Cs₈Mg₄Sb₃AsI₄ (P1) by LDA → ΔE_mix vs. Ima2 Cs₂MgAsI and Ima2 Cs₂MgSbI -0.265 meV atom⁻¹